## Al2SiO5 (Pnnm)
r2SCAN results
enthalpy of formation: -3.21 eV atom⁻¹
experiment: formation enthalpy = -2589.9 kJ/mol (andalusite, 298.15 K)

## Bi2S6O21 (P-1, triclinic), V_O defect, site 2i at 0.27 0.72 0.44, in the growth that favours it most
r2SCAN+rVV10 with HSE06 band edges results
remark: further charges may be stable
ΔHf (EF = E_VBM + Eg/2): 0.73 eV